First-principles data

4H-silicon carbide (P6$_{3}$mc), iridium dopant on a silicon site, 4H polytype, charge -1, spin 1, on the hexagonal site of Si, about Cs symmetry, nucleus: Ir with 4 C at 2.01 to 2.08 Å, part of the defect and with the most spin by PBEsol on HSE06 geometries (remark: transition-metal guests' couplings missed their lab check; the ground state is unsure; the orbital term is left out, and may be large; the isotropic part lacks core polarization) => anisotropic ¹⁹³Ir hyperfine constant b (A∥ = a + 2b) -11.6 MHz
monoclinic ZrO2 (P21/c), Ir on Zr's site, charge +2, spin 3/2, about C1 symmetry, nucleus: Ir with 6 O at 1.87 to 2.01 Å, part of the defect and with the most spin by DD-PBE0 on HSE06 geometries (remark: transition-metal guests' couplings missed their lab check; the orbital term is left out, and may be large; the isotropic part lacks core polarization) => anisotropic ¹⁹³Ir hyperfine constant b (A∥ = a + 2b) 1.20 MHz